MnCuCs2Br6 (Cmc2_1, no. 36); r2SCAN+U+rVV10; ΔE_f -1.4 eV/atom
cubic V4GaSe8; GGA-PBE; mass per unit volume 5.61 g/cc; signed distance to the hull of all other phases (positive above) -32 meV per atom; atomization energy per atom 4.21 eV/atom; DOS at E_F 0.13 per eV per atom
2H-LiNbS2 (P63/mmc); r²SCAN; mass per unit volume 4.29 g/cc; signed distance to the hull of all other phases (positive above) -61 meV per atom; atomization energy per atom 4.98 eV/atom
Fe3MgO6 (R3, no. 146); r2SCAN+U; maximum local magnetic moment 3.90 μB; saturation magnetic polarisation J_s 0.47 T; lowest energy among non-FM spin configurations, referenced to FM -148 meV per magnetic atom